Simulation summary

crystal, space group, case, functional, result
tetragonal Li2HgSiO4, "I-42m, no. 121", -, HSE06, calculated lowest direct bandgap 3.76 eV
SrZrNi2As2, P-3m1, -, r2SCAN+rVV10, ΔH_f -0.96 eV per atom
orthorhombic Sc3Ni3Ga(010), "Cmcm, no. 63", no spin, r2SCAN, work function Φ 2.70 eV
monoclinic Cu2CoSiO5, "C2/m, no. 12", -, r2SCAN+U, ΔH_f -1.66 eV per atom
CaNbO3, Pnma, -, PBEsol, net magnetization 0.00 μB per atom
rhombohedral SnS2, "R-3m, no. 166", -, r2SCAN+rVV10, net magnetization 0.00 μB per atom
triclinic Mn5Ge(100), "P-1, no. 2", -, r2SCAN, E_surf 1.41 J m⁻²
tetragonal Zn3MnS4, "P-4m2, no. 115", -, the RPA on the spins' coupling (on r2SCAN+U's orbitals), FM stabilisation energy in the random-phase approximation (RPA) -72 meV per magnetic atom; exchange coupling J through a single anion (RPA) -18.1 meV